DFT results

When NbMoTe4 (Amm2) is calculated with rev-vdW-DF2, the E_f is -0.34 eV atom⁻¹.
We ran r2SCAN on ordered Ta0.25Nb0.75B (Pm-3m) (-0.8% [110] uniaxial strain) and found that its volume is 12.1 Å³/atom.
When YPdAl5 (P4/mmm) (-1% [100] uniaxial strain) is calculated with r2SCAN+D3(BJ)-ATM, the volume is 17.9 Å³/atom.
When Pb3CdSnTe5 (R3m) (under biaxial strain of +1.6% in the (0001) plane) is calculated with HSE06, the calculated band-gap energy is 0.90 eV.